{"compound": "Ag3 Au1 Y4", "space_group": "P4/mmm, no. 123", "system": "neutral Ag_i center, 32-atom cell", "method": "DFT (PBEsol)", "density of states N(E) averaged over approximately EF ± 0.4 eV [states/eV per atom]": 0.712}
{"compound": "Ba4 Nb3 O10", "space_group": "I4/mmm, no. 139", "system": "neutral V_Ba center (12-fold site), 34-atom cell", "method": "DFT (PBEsol)", "density of states N(E) averaged over approximately EF ± 0.4 eV [states/eV per atom]": 0.213}
{"compound": "Zr2MoN3", "space_group": "C2/m", "method": "DFT (PBEsol)", "density of states N(E) averaged over approximately EF ± 0.4 eV [states/eV per atom]": 0.325, "Hill shear modulus [GPa]": 171.1, "modulus of elasticity (Hill average) [GPa]": 430.1, "Poisson's ratio (Voigt–Reuss–Hill average)": 0.257, "polycrystalline longitudinal sound velocity [km/s]": 8.060, "isotropic aggregate VS [km/s]": 4.611}
{"compound": "Al8 Hf3 Nb1", "space_group": "Cm, no. 8", "method": "hybrid DFT (HSE06)", "density of states N(E) averaged over approximately EF ± 0.4 eV [states/eV per atom]": 0.324}